{"compound": "Zr diffusion along the coincidence interface of Cu(001) with TiN(001)", "system": "13:9 coincidence cell, rotation angle 33.7°, TiN strained by 1.5% and 1.5%", "method": "PBEsol", "remark": "the same calculation in r2SCAN missed its lab check; an idealized interface; may depend on the cell's width", "minimum activation energy over directions, referenced to bulk diffusion [eV]": 0.20, "segregation-corrected activation energy difference, Qgb + E_seg − Q_bulk (easiest direction) [eV]": -1.23}
{"compound": "amorphous phase of In-Ga-Zn-O with 1:2:1 cation stoichiometry", "system": "O atom (bonded to 1 Ga and 3 Zn; 3.98 Å from the defect) at interstitial H (charge +1; as a hydroxyl; nearest metals Zn at 2.2 Å, Zn at 2.6 Å, Ga at 2.7 Å, Ga at 2.8 Å and In at 2.9 Å)", "method": "LAK on r2SCAN geometries", "remark": "such values missed their lab check; a learned potential made the glass", "¹⁷O QCC (C_Q) [MHz]": -3.02}